Calculated properties

| Crystal | System | Functional | Remark | Segregation energy from a substitutional site in bulk CuAl2 (negative if bound) [eV] |
|---|---|---|---|---|
| Al occupying Cu sites at the (211) twin boundary of θ-CuAl2 | substituting on the most compressed Cu site, one antisite atom per 0.74 nm² | DFT (r2SCAN) | not checked against measurements | 0.08 |